Calculated properties

r2SCAN+rVV10 predicts that the band of the bend of OH bonded to Hf and Zr (the higher in wavenumber of 2 such; one mode per cell) at the reacting site after the step Hf-O-H* + ZrCl4 → Hf-O-ZrCl3* + HCl (earlier: HfCl4 binds at O-H and loses Cl as HCl, then H2O replaces the grafted group's Cl with OH, releasing HCl (three times)) on alpha-cristobalite SiO2 (101) surface carrying 4.9 × 10¹⁴ single silanols/cm² (supercell cross-section 1.6 nm²) (remark: not checked against measurements; the product may have lower forms) has an out-of-plane IR intensity per cell of 44 km/mol.